Computed values

We ran r2SCAN+rVV10 on La6GeSe2S3 in C2/m and found that its reflectance (450 nm) is 22 %, its reflectance (550 nm) is 25 %, its reflectance (633 nm) is 30 % and its reflectance (650 nm) is 31 %.

We ran r2SCAN on tetragonal AuCa2Pt4Si3 in P-4m2, tetragonal and found that its electrons per atom (filled shells, Pt 5d) is 9.1, its band centre from the Fermi level (filled shells, Pt 5d) is -4.02 eV, its electrons per atom (filled shells, Au 5d) is 9.7, its band centre from the Fermi level (filled shells, Au 5d) is -4.82 eV, its electrons per atom (filled shells, Si 3p) is 3.0 and its band centre from the Fermi level (filled shells, Si 3p) is -4.15 eV.